crystal  space group  case  theory  remark  lowest principal value of the elastic dipole difference, saddle point minus orientation-averaged ground state (positive = expansive) [eV]  ΔP2 (ΔP1 ≤ ΔP2 ≤ ΔP3), principal values of the saddle-point elastic dipole minus the orientation-averaged ground-state dipole, positive = expansive [eV]  highest principal value of the activation elastic dipole tensor (saddle point minus orientation-averaged ground state, positive for expansion) [eV]
Si  -  migration of the chromium interstitial, path: the lowest for long-range travel, charge +1  hybrid DFT (HSE06)  the same calculation in r2SCAN missed its lab check  -0.1  5.0  5.0
GaN  -  migration of the nickel interstitial, path: the lowest for long-range travel within one plane, charge 0  hybrid DFT (HSE06)  not checked against measurements  -3.9  -0.1  5.1
α-quartz SiO2  -  migration of the potassium interstitial, path: the lowest for long-range travel along one line, charge +1  DFT (r2SCAN)  depends on the cell's size; not checked against measurements  -4.1  1.0  5.6
HfO2  Pca2_1, no. 29  migration of the gold interstitial, path: the lowest for long-range travel along one line, charge +3  DFT-PBEsol  a rival form or path lies close; not checked against measurements  -15.6  -0.2  19.0